Fe5GaNi6 (C2/m) by PET-OMat-S (machine-learned potential) -> enthalpy of formation -0.11 eV/atom
Ga4Rh (P-42_1c) by GGA-PBEsol -> atomic volume 16.0 Å3/atom
ordered Hf0.5Zr0.5CuSn2 (P4mm), Y-for-Zr substitution, 1 in 4 by HSE06 hybrid DFT -> DOS near EF (about ±0.4 eV) 0.344 states/eV per atom
Pt2Pd5Al (Pbam), neutral Pd vacancy (site 3 of 3), 32-atom cell, from the pure elements by HSE06 hybrid DFT (remark: doubtful: it includes the strain energy of another functional's geometry) -> E_form 1.42 eV